Calculated properties

When antifluorite Li₂Te (1 1 1) is calculated with DFT-r2SCAN, the ionization energy is 4.72 eV.
When ordered Hf₀.₂₅Ti₀.₇₅N in Pm3̄m, No. 221 is calculated with r²SCAN, harmonic, the r2SCAN-calculated lowest optical vibrational frequency at Γ (minus sign for imaginary modes) is 193 cm⁻¹, the ω_max(Γ) (r2SCAN, no LO-TO splitting) is 625 cm⁻¹, the r2SCAN minimum phonon frequency ω_min over cell-doubling modes (< 0 if imaginary) is 103 cm⁻¹, the wavenumber of the largest imaginary mode at the r²SCAN level (written as negative, 0 if absent) is 0 cm⁻¹, the maximum phonon energy ħω_max (r²SCAN) is 729 cm⁻¹ and the average phonon frequency (r2SCAN) is 364 cm⁻¹.
We ran DFT-r2SCAN on LuScPdB₃C₃Bi (011̄5) in R3, No. 146 and found that its surface energy per unit area is 1.46 J/m².
When Sc₃TaC₂N₂ in R3̄m, No. 166 is calculated with Meep, on r²SCAN, the WGP ER (λ = 248 nm) is 46.4 dB and the optical transmission through the wire-grid polarizer (WGP) at 248 nm is 42 %.
When LaSc2CrTe6 in Cmc21 is calculated with DFT-HSE06, the enthalpy of formation is -1.29 eV per atom.
We ran DFT-HSE06 on HfTa2TeO10 in I-4m2 and found that its magnetization M is 0.00 μ_B/atom.
We ran DFT-HSE06 on Cs2PtC18H18Cl6 in P-3m1 and found that its calculated E_gap is 1.43 eV.
When ThCu2P2 in P-3m1 (temperature: 300, grain: 50) is calculated with r²SCAN+rVV10, the largest eigenvalue of κ_lat (r2SCAN, phonon BTE, T = 300 K) is 12.08 W m-1 K-1, the average lattice thermal conductivity κL at 300 K without isotope scattering (Boltzmann transport equation, r2SCAN) is 10.05 W m-1 K-1, the four-phonon scattering fraction for heat-carrying modes at 300 K from the Boltzmann transport equation with r2SCAN is 33.2 %, the r2SCAN BTE mean free path Λ50 at 50% thermal conductivity accumulation at 300 K is 45.9 nm, the aa component of the lattice thermal conductivity tensor at 300 K (BTE with r2SCAN force constants) is 12.08 W m-1 K-1 and the κ_lat,b (300 K, BTE, r2SCAN) is 12.08 W m-1 K-1.
When Al(CO₃)F in P6̄, No. 174 is calculated with DFT-HSE06, the calculated E_gap is 8.03 eV.
When the (1 3 0) facet of lead lanthanum titanium oxide (Pb₄La₄Ti₇O₂₄) in Cmce, No. 64 is calculated with DFT-r2SCAN, the surface energy per unit area is 1.69 J/m².
When ErInO3 in R3c is calculated with DFT-HSE06 (remark: 4f levels left out), the calculated E_gap is 4.16 eV.
When CuBe7B2 in P4mm (spin-orbit: if heavy) is calculated with DFT-r2SCAN, the ρ(300 K) for 8 nm × 8 nm wire (r2SCAN, SOC-corrected where applicable) is 17.0 μΩ cm.
We ran Boltzmann equation in r²SCAN+rVV10 on magnesium bromide (MgBr₂) in P3̄m1, No. 164 (temperature: 300) and found that its average κL at 300 K (BTE, r2SCAN) is 4.45 W m-1 K-1, its worst-direction phonon thermal conductivity kph at 300 K (Boltzmann transport, r2SCAN) is 0.95 W m-1 K-1, its lattice thermal conductivity anisotropy κ_max/κ_min at 300 K (dispersion-corrected r2SCAN) is 6.5, its r2SCAN+vdW average phonon linewidth-to-frequency ratio at 300 K is 4.2 % and its off-diagonal share of the lattice thermal conductivity at 300 K from r2SCAN Boltzmann transport is 2.00 %.
We ran r²SCAN+rVV10 on zinc antimonide (ZnSb₂) in P4₃2₁2, No. 96 and found that its volume per atom is 26.8 Å³ per atom.
We ran perturbation theory (r²SCAN) on sodium silver antimonide (NaAgSb₂) in Pna2₁, No. 33 (temperature: 900, bands: hse06, carriers: electrons, doping: 19) and found that its optical dielectric constant (AMSET input) is 14.7.
We ran DFT-PBEsol on the (1 0 0) facet of titanium vanadium oxide (TiVO₄) in Cmmm, No. 65 and found that its vacuum work function is 5.68 eV.